Calculated properties

Formula; Space group; Method; Result
Ca6Sn2NCl; Fm-3m; r2SCAN + spin-orbit coupling; "valence split off energy 0.37 eV; valence spin splitting 0.00 meV; valence spin splitting coefficient α 0.00 eV Å; conduction spin splitting 0.00 meV; conduction spin splitting coefficient α 0.00 eV Å"
Au2PtIn; P4/mmm; DFT (r2SCAN); "states at the Fermi level per eV per atom of its element (Au 5d) 0.17; states at the Fermi level per eV per atom of its element (Pt 5d) 0.58; states at the Fermi level per eV per atom of its element (In 5s) 0.075; states at the Fermi level per eV per atom of its element (In 5p) 0.60"
Ag2Mn3Cl8; R-3m; r2SCAN+U shifted to the HSE06 gap; "refractive index at 589 nm (across c) 1.86; refractive index at 589 nm (along c) 1.88"
SrScSn; P4/nmm; DFT (r2SCAN); "reflectance (450 nm) 42 %; reflectance (550 nm) 44 %; reflectance (633 nm) 44 %; reflectance (650 nm) 44 %"